DFT results

r2SCAN+rVV10 predicts that Ge(100)-p(2×2) + 7.8 Br/nm², adsorbed on the bare buckled-dimer surface (in-plane supercell area: 1.28 nm2) (remark: a rebuilt layer, which a real surface needn't reach; from a provisional projection) has a mean ICOHP of the intact back bonds to Ge before the modification (surface Ge bonded to 1 Br of the added atoms) of -4.82 eV and a mean ICOHP of the intact back bonds to Ge after the modification (surface Ge bonded to 1 Br of the added atoms) of -4.85 eV.